IrRbCl6 [#166], Mössbauer signal from 193Ir nuclei
functional: r²SCAN+rVV10
isomer shift against Ir metal (Ir): -0.38 mm/s

PaPbLiS4 [#74]
functional: r²SCAN+rVV10
mean Bader charge (Li): 0.91 e
mean Bader charge (Pb): 1.07 e
mean Bader charge (Pa): 2.34 e
mean Bader charge (S): -1.08 e

C8H6AgN3O2 [#14]
functional: r²SCAN+rVV10
elastic constant (C11): 29.4 GPa
elastic constant (C12): 12.4 GPa
elastic constant (C13): 14.3 GPa
elastic constant (C22): 18.4 GPa
elastic constant (C23): 21.6 GPa
elastic constant (C33): 31.6 GPa

TiNaRb2OF5 [#107]
functional: r2SCAN
volume: 15.2 Å³ per atom